[LC-ωPBE-D3(BJ)/SMD//B3LYP-D4 with no outer waters] aqueous conversion of [As(C3H2O4)(OH)2]⁻ (seesaw, singlet, ligand bound by 2 carboxyl O) to [AsO(C3H2O4)]⁻ (trigonal pyramidal, singlet, ligand bound by 2 carboxyl O), balanced by liquid water; ligand, in any protonation state: malonate (remark: not checked against measurements): standard Gibbs energy change at 25 °C = 11.1 kJ/mol
[PBE0-D3(BJ)/SMD//B3LYP-D4 with no outer waters] aqueous conversion of [Zr(C4H2O4)(OH)2(H2O)2] (distorted octahedral, singlet, ligand bound by 2 carboxyl O) to [Zr(C4H3O4)(OH)3(H2O)2] (octahedral, singlet, ligand bound by 1 carboxyl O, protonated at carboxyl O), balanced by liquid water; ligand, in any protonation state: maleate (remark: not checked against measurements): standard Gibbs energy change at 25 °C = 1.3 kJ/mol
[PBE0-D3(BJ)/SMD//B3LYP-D4 with no outer waters] aqueous conversion of [Mn(C2H5O7P2)(OH)(H2O)3]⁻ (octahedral, quintet, ligand bound by 2 phosphoryl O, protonated at alcohol O and phosphoryl O) to [Mn(C2H6O7P2)(OH)2(H2O)2]⁻ (octahedral, quintet, ligand bound by 2 phosphoryl O, protonated at alcohol O and phosphoryl O ×2), balanced by liquid water; ligand, in any protonation state: 1-hydroxyethane-1,1-diphosphonate (remark: not checked against measurements): standard Gibbs energy change at 25 °C = 1.1 kJ/mol
[ωB97M-V/SMD//B3LYP-D4 with no outer waters] aqueous conversion of [Y(C2HO4)(H2O)6]²⁺ (square antiprismatic, singlet, ligand bound by 2 carboxyl O, protonated at carboxyl O) to [Y(C2HO4)(H2O)7]²⁺ (dodecahedral, singlet, ligand bound by 1 carboxyl O, protonated at carboxyl O), balanced by liquid water; ligand, in any protonation state: oxalate (remark: not checked against measurements): standard Gibbs energy change at 25 °C = 20.7 kJ/mol
[ωB97M-V/SMD//B3LYP-D4 with 12 explicit outer waters and a learned potential's vibrations] aqueous conversion of [Zn(C3H4N2)2(OH)(H2O)2]⁺ (trigonal bipyramidal, singlet, ligand bound by 2 ring N, protonated at ring N ×2) to [Zn(C3H4N2)2(OH)(H2O)3]⁺ (octahedral, singlet, ligand bound by 2 ring N, protonated at ring N ×2), balanced by liquid water; ligand, in any protonation state: pyrazole (remark: not checked against measurements; unsure by about 10 kJ/mol): standard Gibbs energy change at 25 °C = 15.0 kJ/mol
[ωB97M-V/SMD//B3LYP-D4 with 12 explicit outer waters and a learned potential's vibrations] the aqueous conversion of [Pd(C10H12N2O8)]²⁻ (square planar, singlet, ligand bound by 2 amine N and 2 carboxyl O) to [Pd(C10H12N2O8)(H2O)]²⁻ (square planar, singlet, ligand bound by 2 amine N and 1 carboxyl O), balanced by liquid water; ligand, in any protonation state: ethylenediaminetetraacetate (remark: not checked against measurements; unsure by about 10 kJ/mol): standard Gibbs energy change at 25 °C = 2.0 kJ/mol
[ωB97M-V/SMD//B3LYP-D4 with no outer waters] the aqueous conversion of [Cr(C4H3O6)(H2O)3] (octahedral, quartet, ligand bound by 1 alcohol O and 2 carboxyl O, protonated at alcohol O) to [Cr(C4H4O6)(OH)(H2O)3] (octahedral, quartet, ligand bound by 1 alcohol O and 1 carboxyl O, protonated at alcohol O and carboxyl O), balanced by liquid water; ligand, in any protonation state: L-tartrate (remark: not checked against measurements): standard Gibbs energy change at 25 °C = 36.9 kJ/mol
[r2SCAN-D4/SMD//B3LYP-D4 with no outer waters] aqueous conversion of [Hg(C2H4NO2)2(H2O)2] (distorted octahedral, singlet, ligand bound by 2 amine N and 2 carboxyl O) to [Hg(C2H4NO2)2(H2O)] (seesaw, singlet, ligand bound by 2 amine N and 1 carboxyl O), balanced by liquid water; ligand, in any protonation state: glycinate (remark: not checked against measurements): standard Gibbs energy change at 25 °C = -0.4 kJ/mol
[PBE0-D3(BJ)/SMD//B3LYP-D4 with no outer waters] aqueous conversion of [Y(NO3)(OH)(H2O)5]⁺ (distorted dodecahedral, singlet, ligand bound by 2 O) to [Y(NO3)(OH)(H2O)4]⁺ (pentagonal bipyramidal, singlet, ligand bound by 2 O), balanced by liquid water; ligand, in any protonation state: nitrate (remark: not checked against measurements): standard Gibbs energy change at 25 °C = -1.6 kJ/mol
[PBE0-D3(BJ)/SMD//B3LYP-D4 with no outer waters] the aqueous conversion of [Zr(C2H4NO2)(OH)2(H2O)3]⁺ (pentagonal bipyramidal, singlet, ligand bound by 1 amine N and 1 carboxyl O) to [Zr(C2H5NO2)(OH)3(H2O)2]⁺ (octahedral, singlet, ligand bound by 1 carboxyl O, protonated at amine N), balanced by liquid water; ligand, in any protonation state: glycinate (remark: not checked against measurements): standard Gibbs energy change at 25 °C = -3.2 kJ/mol
[LC-ωPBE-D3(BJ)/SMD//B3LYP-D4 with no outer waters] the aqueous conversion of [Hg(C2H3O2)(OH)(H2O)2] (distorted seesaw, singlet, ligand bound by 1 carboxyl O) to [Hg(C2H3O2)(OH)(H2O)] (T-shaped, singlet, ligand bound by 1 carboxyl O), balanced by liquid water; ligand, in any protonation state: acetate (remark: not checked against measurements): standard Gibbs energy change at 25 °C = -11.1 kJ/mol
[r2SCAN-D4/SMD//B3LYP-D4 with no outer waters] aqueous conversion of [Ba(C4H4O6)(OH)(H2O)5]⁻ (distorted dodecahedral, singlet, ligand bound by 2 carboxyl O, protonated at alcohol O ×2) to [Ba(C4H4O6)(OH)(H2O)6]⁻ (tricapped trigonal prismatic, singlet, ligand bound by 2 alcohol OH, protonated at coordinated alcohol O ×2), balanced by liquid water; ligand, in any protonation state: L-tartrate (remark: not checked against measurements): standard Gibbs energy change at 25 °C = 23.5 kJ/mol
[r2SCAN-D4/SMD//B3LYP-D4 with no outer waters] the aqueous conversion of [La(C6H6O7)(H2O)7]⁺ (capped square antiprismatic, singlet, ligand bound by 2 carboxyl O, protonated at alcohol O and carboxyl O) to [La(C6H6O7)(H2O)6]⁺ (dodecahedral, singlet, ligand bound by 2 carboxyl O, protonated at alcohol O and carboxyl O), balanced by liquid water; ligand, in any protonation state: citrate (remark: not checked against measurements): standard Gibbs energy change at 25 °C = -11.4 kJ/mol
[ωB97M-V/SMD//B3LYP-D4 with no outer waters] aqueous conversion of [Ni(H2O2)(O2)(H2O)4]⁺ (octahedral, quartet, ligand bound by 1 O and 1 OH, protonated at O and coordinated O) to [Ni(H2O2)(O2)(H2O)3]⁺ (octahedral, doublet, ligand bound by 2 O and 1 OH, protonated at O and coordinated O), balanced by liquid water; ligand, in any protonation state: peroxide (remark: not checked against measurements; a ligand is largely a radical, so the oxidation state is only formal): standard Gibbs energy change at 25 °C = 61.2 kJ/mol
[PBE0-D3(BJ)/SMD//B3LYP-D4 with no outer waters] the aqueous conversion of [Y(C6H4O7)(H2O)5]⁻ (dodecahedral, singlet, ligand bound by 1 alcohol O and 2 carboxyl O) to [Y(C6H5O7)(OH)(H2O)3]⁻ (capped trigonal prismatic, singlet, ligand bound by 1 alcohol OH and 2 carboxyl O, protonated at coordinated alcohol O), balanced by liquid water; ligand, in any protonation state: citrate (remark: not checked against measurements): standard Gibbs energy change at 25 °C = -9.8 kJ/mol
[ωB97M-V/SMD//B3LYP-D4 with no outer waters] aqueous conversion of [Cd(SO4)(OH)(H2O)3]⁻ (distorted trigonal bipyramidal, singlet, ligand bound by 1 sulfuryl O) to [Cd(SO4)(OH)(H2O)2]⁻ (tetrahedral, singlet, ligand bound by 1 sulfuryl O), balanced by liquid water; ligand, in any protonation state: sulfate (remark: not checked against measurements): standard Gibbs energy change at 25 °C = 2.2 kJ/mol
[r2SCAN-D4/SMD//B3LYP-D4 with no outer waters] aqueous conversion of [In(C6H18N4)(H2O)2]³⁺ (distorted octahedral, singlet, ligand bound by 4 amine N) to [In(C6H19N4)(OH)(H2O)2]³⁺ (octahedral, singlet, ligand bound by 3 amine N, protonated at amine N), balanced by liquid water; ligand, in any protonation state: triethylenetetramine (remark: not checked against measurements): standard Gibbs energy change at 25 °C = 2.5 kJ/mol
[PBE0-D3(BJ)/SMD//B3LYP-D4 with no outer waters] the aqueous conversion of [Ag(C3H2O4)2]³⁻ (linear, singlet, ligand bound by 2 carboxyl O) to [Ag(C3H2O4)2]³⁻ (T-shaped, singlet, ligand bound by 3 carboxyl O), ligand, in any protonation state: malonate (remark: not checked against measurements): standard Gibbs energy change at 25 °C = 2.7 kJ/mol
[r2SCAN-D4/SMD//B3LYP-D4 with no outer waters] aqueous conversion of [Bi(C10H12N2O8)(H2O)2]⁻ (dodecahedral, singlet, ligand bound by 2 amine N and 4 carboxyl O) to [Bi(C10H12N2O8)(H2O)]⁻ (capped trigonal prismatic, singlet, ligand bound by 2 amine N and 4 carboxyl O), balanced by liquid water; ligand, in any protonation state: ethylenediaminetetraacetate (remark: not checked against measurements): standard Gibbs energy change at 25 °C = -6.2 kJ/mol
[PBE0-D3(BJ)/SMD//B3LYP-D4 with no outer waters] the aqueous conversion of [Pd(C2HO4)(H2O)3]⁺ (square planar, singlet, ligand bound by 1 carboxyl O, protonated at carboxyl O) to [Pd(C2HO4)(H2O)2]⁺ (square planar, singlet, ligand bound by 2 carboxyl O, protonated at carboxyl O), balanced by liquid water; ligand, in any protonation state: oxalate (remark: not checked against measurements): standard Gibbs energy change at 25 °C = 7.5 kJ/mol
[r2SCAN-D4/SMD//B3LYP-D4 with no outer waters] the aqueous conversion of [GaI2(H2O)4]⁺ (octahedral, singlet) to [GaI2(H2O)3]⁺ (trigonal bipyramidal, singlet), balanced by liquid water (remark: not checked against measurements): standard Gibbs energy change at 25 °C = 2.7 kJ/mol
[LC-ωPBE-D3(BJ)/SMD//B3LYP-D4 with no outer waters] aqueous conversion of [Hf(C8H4O4)(OH)2(H2O)3] (distorted pentagonal bipyramidal, singlet, ligand bound by 2 carboxyl O) to [Hf(C8H4O4)(OH)2(H2O)2] (octahedral, singlet, ligand bound by 2 carboxyl O), balanced by liquid water; ligand, in any protonation state: phthalate (remark: not checked against measurements): standard Gibbs energy change at 25 °C = -19.7 kJ/mol
[LC-ωPBE-D3(BJ)/SMD//B3LYP-D4 with no outer waters] aqueous conversion of [Pb(H3SiO4)2(H2O)2] (distorted seesaw, singlet, ligand bound by 2 O, protonated at O ×6) to [Pb(H3SiO4)2(H2O)] (trigonal pyramidal, singlet, ligand bound by 2 O, protonated at O ×6), balanced by liquid water; ligand, in any protonation state: silicate (remark: not checked against measurements): standard Gibbs energy change at 25 °C = -15.3 kJ/mol
[PBE0-D3(BJ)/SMD//B3LYP-D4 with no outer waters] aqueous conversion of [Mn(SO4)(H2O)5]⁺ (octahedral, quintet, ligand bound by 1 sulfuryl O) to [Mn(HSO4)(OH)(H2O)4]⁺ (octahedral, quintet, ligand bound by 1 sulfuryl O, protonated at sulfuryl O), balanced by liquid water; ligand, in any protonation state: sulfate (remark: not checked against measurements): standard Gibbs energy change at 25 °C = 2.9 kJ/mol
[ωB97M-V/SMD//B3LYP-D4 with no outer waters] aqueous conversion of [Hf(C9H6NO)(OH)3(H2O)] (distorted octahedral, singlet, ligand bound by 1 phenolic O and 1 ring N) to [Hf(C9H7NO)(OH)4(H2O)] (octahedral, singlet, ligand bound by 1 phenolic O, protonated at ring N), balanced by liquid water; ligand, in any protonation state: 8-hydroxyquinolinate (remark: not checked against measurements): standard Gibbs energy change at 25 °C = 28.6 kJ/mol
[ωB97M-V/SMD//B3LYP-D4 with no outer waters] aqueous conversion of [Ca(C4H4O6)(OH)(H2O)4]⁻ (distorted octahedral, singlet, ligand bound by 1 carboxyl O, protonated at alcohol O ×2) to [Ca(C4H3O6)(H2O)4]⁻ (capped trigonal prismatic, singlet, ligand bound by 1 alcohol O, 1 alcohol OH and 1 carboxyl O, protonated at coordinated alcohol O), balanced by liquid water; ligand, in any protonation state: L-tartrate (remark: not checked against measurements): standard Gibbs energy change at 25 °C = -2.1 kJ/mol
[LC-ωPBE-D3(BJ)/SMD//B3LYP-D4 with no outer waters] aqueous conversion of [Pt(CH2N5)(OH)(H2O)2] (square planar, singlet, ligand bound by 1 ring N) to [Pt(CH3N5)(OH)2(H2O)] (square planar, singlet, ligand bound by 1 ring N, protonated at ring N), balanced by liquid water; ligand, in any protonation state: 5-aminotetrazolate (remark: not checked against measurements): standard Gibbs energy change at 25 °C = 3.5 kJ/mol
[PBE0-D3(BJ)/SMD//B3LYP-D4 with no outer waters] the aqueous conversion of [LaBr(H2O)7]²⁺ (square antiprismatic, singlet) to [LaBr(H2O)9]²⁺ (bicapped square antiprismatic, singlet), balanced by liquid water (remark: not checked against measurements): standard Gibbs energy change at 25 °C = 22.1 kJ/mol